At the HSE06 (partly with r2SCAN force constants) + T-matrix and Boltzmann transport level, Nb on Zn's site in ZnInGaO4 (R3m) (ordered model, charge +3, no free-carrier scattering, 1e20 defects/cm³) (remark: the same calculation in r2SCAN missed its lab check on dopants that give free carriers; the real, disordered material conducts heat much less well) shows a mean phonon-defect scattering rate from the mass change alone (1.5 THz) of 0.11 ns⁻¹.
According to r2SCAN + T-matrix and Boltzmann transport, cerium substituting for zinc in B4 zinc oxide (charge +2, no free-carrier scattering, 1e20 defects/cm³) (remark: this method missed its lab check on dopants that give free carriers; the longest shear waves are probably too slow) has a mean phonon-defect scattering rate from the mass change alone (0.5 THz) of 0.017 ns⁻¹ and a mean phonon-defect scattering rate from the mass change alone (1 THz) of 0.30 ns⁻¹.